Computed values

optB88-vdW//rev-vdW-DF2 gives the surface reaction Al(C2H5)Cl_ads → AlCl_ads + C2H5_ads at the Al/Ru-terminated (110) surface of RuAl (remark: the same calculation in rev-vdW-DF2 missed its lab check; an earlier saddle may be higher) an activation barrier from the adsorbed reactant of 0.35 eV.
r2SCAN+rVV10 predicts that the reaction O-H* + Si2Cl6 + NH3 → O-Si(SiCl3)Cl2* + NH3·HCl (first ligand exchange; SiCl3 = trichlorosilyl) on (101) face of α-cristobalite (SiO2) bearing 4.9 single silanols (≡Si–OH) per square nanometre (slab area 1.63 nm² per cell) (remark: not checked against measurements) has a co-adsorption energy of both molecules before reaction (negative if bound) of -1.42 eV.
optB88-vdW//rev-vdW-DF2 gives Ru(cyclo[CH2CHCHCHCHCH]) adsorbed on Ru(0001) precovered with 3.9 CO per nm² (cell cross-section 1.02 nm^2) (remark: the same calculation in rev-vdW-DF2 missed its lab check on clean surfaces) a formation energy (against Ru(s), CH4(g) and H2(g)) of 5.71 eV.
LAK on r2SCAN geometries gives a metal with a share of the trapped electrons at interstitial H (charge -1; with two electrons trapped on metals) in amorphous indium-zinc oxide (5:1 In:Zn) (remark: such values missed their lab check, which had only other elements; a learned potential made the glass; most sites may ionize in a larger cell; some sites aren't minima in HSE06; most sites include a lasting rearrangement of the glass; most sites are probably less stable than at charge +1) a size of the quadrupole coupling C_Q of ¹¹⁵In (mean over the 14 sites where it's bonded to 5 O) of 244 MHz.
HSE06 hybrid DFT gives a near-interface O vacancy complexed with 2 H atoms at Si4O5N2/Si(001) (in the amorphous Si4O5N2, 4.7 Å away from interface 1) (remark: one site in one model; the passivant doesn't stay bonded at the defect) a net spin moment (charge state +2) of 0.00 μB.
r2SCAN meta-GGA predicts that the Cl_{N} defect in w-aluminum nitride (total magnetic moment 0 μB for q = +2 and 1 μB for q = +1) has a mass-weighted displacement ΔQ between the charge states (+2/+1) of 1.89 amu^½ Å and a largest displacement of an atom between the charge states (+2/+1) of 0.24 Å.
HSE06 hybrid DFT gives an interstitial H atom close to the interface of HfO2/SiO2 with Si0.75Ge0.25(001) pseudomorphically strained to Si (depth 1.4 Å into a-SiO2 above interface 1, the upper Si0.75Ge0.25(001) face, Si coordination 2 at charge +1 and 1 at charge -1) (remark: one site in one model; its rebonding leaves an atom further out short of a bond; this method missed its lab check) a transition level above valence band of Si0.75Ge0.25 (0/-1) of 0.65 eV, a transition level below conduction band of Si0.75Ge0.25 (0/-1) of 0.26 eV, a transition level above valence band of amorphous SiO2 (0/-1) of 4.76 eV, a transition level below conduction band of amorphous SiO2 (0/-1) of 2.71 eV, a transition level above valence band of amorphous HfO2 (0/-1) of 4.10 eV and a transition level below conduction band of amorphous HfO2 (0/-1) of 1.45 eV.
r2SCAN meta-GGA predicts that tantalum disilicide (space group P6222) (C40 phase, under uniaxial tensile stress along [10-10]) has a strain energy (at 1% tensile strain) of 1.5 meV/atom, a strain energy (at 2.5% tensile strain) of 9.3 meV/atom, a strain energy (at 5% tensile strain) of 34.3 meV/atom, a strain energy (at 7.5% tensile strain) of 71.4 meV/atom, a strain energy (at 10% tensile strain) of 117.1 meV/atom and a strain energy (at 12.5% tensile strain) of 168.5 meV/atom.
r2SCAN meta-GGA predicts that the Re_{Pb} defect in PZO (space group Pbam) (4h Wyckoff site, 8 O neighbours, mean distance 2.73 Å) has a distance from the Re atom to its nearest neighbour, O (charge +5) of 1.72 Å, a displacement of the Re atom from the lattice site (charge +5) of 0.55 Å, a distance from the Re atom to its nearest neighbour, O (charge +4) of 1.71 Å, a displacement of the Re atom from the lattice site (charge +4) of 0.54 Å, a distance from the Re atom to its nearest neighbour, O (charge +3) of 1.93 Å and a displacement of the Re atom from the lattice site (charge +3) of 0.79 Å.
r2SCAN meta-GGA predicts that an O atom (bonded to 2 In and 1 Ga at 1.86 to 2.06 Å) in amorphous indium-gallium oxide (2:1 In:Ga) (no defects, quench #3) (remark: such values missed their lab check; a learned potential made the glass) has a quadrupole coupling C_Q of ¹⁷O of 4.87 MHz and a field-gradient asymmetry η of 0.15.
r2SCAN+rVV10 on rescaled r2SCAN geometries gives S migration by the interstitial mechanism in CoSi (space group P213) (remark: not checked against measurements; the small cell strains the interstitial, raising its energy; the small cell strains the saddle, raising its energy) a migration barrier for diffusion in three dimensions (without zero-point energy) of 0.42 eV and a migration barrier for diffusion in three dimensions (with zero-point energy from r2SCAN) of 0.40 eV.
binary-encounter-Bethe (BEB) theory on G0W0 levels//ωB97X-D3(BJ) predicts that gaseous Pd(MeCp)(allyl) (name: (allyl)(methylcyclopentadienyl)palladium) (remark: not checked against measurements) has a peak total electron-impact ionization cross section of 31.0 Å² and an electron energy at the peak of the ionization cross section of 72 eV.
r2SCAN+rVV10 predicts that a single Mo adatom on bare InAs(110) (remark: the adatom is metastable, as it's lower once it enters or rearranges the surface; it lies within the top layers, so is no ordinary adatom; functionals disagree on its spin) has a distance to the nearest As atom (at its lowest site) of 2.53 Å, a height above the clean surface's outermost atom (at its lowest site) of -0.32 Å, a Bader charge (at its lowest site) of 0.52 e and a magnitude of its Hirshfeld spin moment (at its lowest site) of 3.00 μB.
r2SCAN on r2SCAN+rVV10 geometries gives Tc-doped 2H-WS2 (P63/mmc) with 4.17% of W sites substituted (7.7×10²⁰ cm⁻³) (bulk layered crystal, periodic neutral dopants, undoped r2SCAN+rVV10 lattice, site symmetry mm2, no SOC) (remark: not checked against measurements; another form is close in energy, and other methods may prefer it) a shift of the valence band edge on doping (aligned at the host's cores) of -0.049 eV, a spectral weight kept by the valence band edge of 93 %, a share of the valence band edge on Tc of 5.3 % and a spin splitting of the valence band edge (minority minus majority) of 0.048 eV.
r2SCAN meta-GGA gives C interstitial migration in iridium oxide (space group P42/mnm) (at rest C takes a site of O and pushes that atom out, at the highest saddle for diffusion along [001], C next to 2 O) (remark: rough, from a coarse k-mesh) a relaxation volume of 11.1 Å³.
GGA-PBEsol gives the band of the rock of CH3 bonded to Al (mixed with the bend of OH bonded to two Al; antisymmetric Al-C stretch of CH3 bonded to Al; the 3rd highest in wavenumber of 3 such; 7 modes per cell) at the reacting site after the step O-SiMe3* + Al2Me6 → O-Al2Me5* + SiMe4 (earlier: SiMe3(NMe2) binds at O-H and loses NMe2 as HNMe2) on hydroxylated α-Al2O3(0001), with 15.3 bridging OH per nm² (1.4 nm² cell) (remark: such values missed their lab check in r2SCAN+rVV10; the product may have lower forms; less sure, as it couples to atoms that were held) a harmonic wavenumber (intensity-weighted mean) of 618 cm-1.